Computed values

According to r2SCAN+rVV10, CuPd(110) on ThO2(110) (fluorite structure) (remark: this method failed a lab check: a work of adhesion's change between two substrates) has a work of separation of 1.21 J/m2, an interfacial work of adhesion (bounded above by 2γ of the metal) of 1.21 J/m2 and a Young–Dupré contact angle of 112 degrees.

At the r2SCAN+rVV10 level, tetragonal TiAl(110) on trigonal SrZn2P2(10-11) (remark: this method failed a lab check: work of separation) shows a work of separation of 1.34 J/m2.